Calculated properties

We ran r2SCAN+U+rVV10 on GeO<sub>7</sub>W<sub>2</sub> (C2) and found that its calculated VBM–CBM gap is 0.42 eV. We ran DFT (PBEsol) on Mn<sub>3</sub>N (P-6m2) and found that its average volume per atom is 9.1 A^3/atom.